Computed values

Formula & System & Theory & Remark & Result \\
\hline
gas-phase reaction Zn(dmamp)2 → Zn(dmamp) + dmamp & dmamp: 1-dimethylamino-2-methyl-2-propoxo & r²SCAN-D4//PBE0-D3(BJ) & not checked against measurements & BDE at 298 K 376.5 kJ/mol \\
gas-phase reaction CH2Cl2 → CHCl2 + H & - & PBE0-D3(BJ) & - & BDE at 298 K 382.1 kJ/mol; entropy of reaction, ΔS_rxn (T = 298 K, P = 1 bar) 121 J/(mol K) \\
gas-phase reaction RhCp(cod) → Rh(cod) + Cp & cod: 1,5-cyclooctadiene & PBE0-D3(BJ) & not checked against measurements & BDE at 298 K 381.9 kJ/mol; entropy of reaction, ΔS_rxn (T = 298 K, P = 1 bar) 207 J/(mol K) \\
gas-phase reaction VOBr3 → VOBr2 + Br & - & PBE0-D3(BJ) & - & BDE at 298 K 250.8 kJ/mol; entropy of reaction, ΔS_rxn (T = 298 K, P = 1 bar) 150 J/(mol K) \\
the gas-phase reaction ZnH(NMe2) → ZnH + NMe2 & - & ωB97M(2)//PBE0-D3(BJ) & not checked against measurements & BDE at 298 K 301.7 kJ/mol \\
the gas-phase reaction TePhCl → TeCl + Ph & - & ωB97M-V//PBE0-D3(BJ) & not checked against measurements; spin-orbit coupling is treated only roughly & BDE at 298 K 260.8 kJ/mol; reaction Gibbs free energy at 298 K and 1 bar 214 kJ/mol; reaction Gibbs free energy at 500 K and 1 bar 180 kJ/mol; reaction Gibbs free energy at 700 K and 1 bar 147 kJ/mol \\
gas-phase reaction InPh3 → InPh2 + Ph & - & CCSD(T)//PBE0-D3(BJ) & not checked against measurements & BDE at 298 K 318.4 kJ/mol \\
gas-phase reaction AlMe3(PMe3) → AlMe3 + PMe3 & - & ωB97M-V//PBE0-D3(BJ) & this method missed its lab check & BDE at 298 K 84.0 kJ/mol; reaction Gibbs free energy at 298 K and 1 bar 37 kJ/mol; reaction Gibbs free energy at 500 K and 1 bar 4 kJ/mol; reaction Gibbs free energy at 700 K and 1 bar -27 kJ/mol \\
gas-phase reaction SiF3Br → SiF3 + Br & - & r²SCAN-D4//PBE0-D3(BJ) & - & BDE at 298 K 404.7 kJ/mol \\
gas-phase reaction ZrCl3(NSi2H6) → ZrCl3 + NSi2H6 & NSi2H6: disilylamido & ωB97M-V//PBE0-D3(BJ) & not checked against measurements & BDE at 298 K 448.1 kJ/mol; reaction Gibbs free energy at 298 K and 1 bar 391 kJ/mol; reaction Gibbs free energy at 500 K and 1 bar 352 kJ/mol; reaction Gibbs free energy at 700 K and 1 bar 314 kJ/mol \\
the gas-phase reaction Ni(vtms)(CO)3 → Ni(vtms)(CO)2 + CO & vtms: vinyltrimethylsilane & ωB97M(2)//PBE0-D3(BJ) & this method missed its lab check & BDE at 298 K 109.6 kJ/mol \\
the gas-phase reaction Si(NEt2)(OMe)3 → Si(OMe)3 + NEt2 & - & r²SCAN-D4//PBE0-D3(BJ) & not checked against measurements & BDE at 298 K 385.1 kJ/mol \\
gas-phase reaction AuCl(thf) → AuCl + THF & thf: tetrahydrofuran & ωB97M(2)//PBE0-D3(BJ) & this method missed its lab check & BDE at 298 K 145.0 kJ/mol \\
the gas-phase reaction TiF2(OH)2 → TiF2(OH) + OH & - & r²SCAN-D4//PBE0-D3(BJ) & not checked against measurements & BDE at 298 K 460.4 kJ/mol \\
the gas-phase reaction ReCp(CO)2(NMe3) → ReCp(CO)2 + NMe3 & - & r²SCAN-D4//PBE0-D3(BJ) & not checked against measurements & BDE at 298 K 173.0 kJ/mol \\
gas-phase reaction AsMe2(NHtBu) → AsMe2 + NHtBu & - & ωB97M(2)//PBE0-D3(BJ) & not checked against measurements & BDE at 298 K 275.9 kJ/mol \\
the gas-phase reaction NiCl2(PMe3)2 → NiCl(PMe3)2 + Cl & - & r²SCAN-D4//PBE0-D3(BJ) & a ground state's spin is unsure & BDE at 298 K 342.1 kJ/mol \\
gas-phase reaction Rh(acac)3 → Rh(acac)2 + acac & acac: acetylacetonato & ωB97M-V//PBE0-D3(BJ) & not checked against measurements & BDE at 298 K 276.9 kJ/mol; reaction Gibbs free energy at 298 K and 1 bar 206 kJ/mol; reaction Gibbs free energy at 500 K and 1 bar 156 kJ/mol; reaction Gibbs free energy at 700 K and 1 bar 107 kJ/mol \\
gas-phase reaction BMe(OH)2 → BMe(OH) + OH & - & ωB97M-V//PBE0-D3(BJ) & not checked against measurements & BDE at 298 K 619.6 kJ/mol; reaction Gibbs free energy at 298 K and 1 bar 571 kJ/mol; reaction Gibbs free energy at 500 K and 1 bar 538 kJ/mol; reaction Gibbs free energy at 700 K and 1 bar 505 kJ/mol \\
gas-phase reaction Ga(NEt2) → Ga + NEt2 & - & PBE0-D3(BJ) & not checked against measurements & BDE at 298 K 290.8 kJ/mol; entropy of reaction, ΔS_rxn (T = 298 K, P = 1 bar) 136 J/(mol K) \\
gas-phase reaction P(SiH3)3 → P(SiH3)2 + SiH3 & - & ωB97M-V//PBE0-D3(BJ) & - & BDE at 298 K 314.1 kJ/mol; reaction Gibbs free energy at 298 K and 1 bar 264 kJ/mol; reaction Gibbs free energy at 500 K and 1 bar 229 kJ/mol; reaction Gibbs free energy at 700 K and 1 bar 194 kJ/mol \\
gas-phase reaction MgCp(NCO) → MgCp + NCO & - & CCSD(T)//PBE0-D3(BJ) & not checked against measurements & BDE at 298 K 473.3 kJ/mol \\
gas-phase reaction CoCp2 → CoCp + Cp & - & r²SCAN-D4//PBE0-D3(BJ) & not checked against measurements; a ground state's spin is unsure & BDE at 298 K 388.4 kJ/mol \\
gas-phase reaction ZnMe(nBu) → ZnMe + nBu & - & ωB97M-V//PBE0-D3(BJ) & this method missed its lab check & BDE at 298 K 286.3 kJ/mol; reaction Gibbs free energy at 298 K and 1 bar 238 kJ/mol; reaction Gibbs free energy at 500 K and 1 bar 203 kJ/mol; reaction Gibbs free energy at 700 K and 1 bar 168 kJ/mol \\